{"compound": "AcGaO₃", "space_group": "Pm3̄m", "method": "r2SCAN meta-GGA", "mean electron mass [m_e]": 0.29}
{"compound": "AlHg₂PSe₂", "space_group": "Imm2", "method": "r2SCAN meta-GGA", "mean electron mass [m_e]": 0.09}
{"compound": "BaCuTe₃Y", "space_group": "Cmcm", "method": "r2SCAN+rVV10", "mean electron mass [m_e]": 0.51}
{"compound": "cotunnite-type PbBr2", "space_group": "Pnma", "method": "r2SCAN+rVV10", "mean electron mass [m_e]": 0.65}
{"compound": "Ca₂N₂Zn", "space_group": "I4/mmm", "method": "HSE06 with spin-orbit coupling where it matters", "mean electron mass [m_e]": 1.19}
{"compound": "CrLiS₂", "space_group": "R3m", "method": "r2SCAN meta-GGA", "mean electron mass [m_e]": 1.31}
{"compound": "α-O₂Pt", "space_group": "P3̄m1", "method": "r2SCAN+D4", "mean electron mass [m_e]": 1.00}
{"compound": "GeO₃Sn", "space_group": "R3̄", "method": "r2SCAN meta-GGA", "mean electron mass [m_e]": 1.05}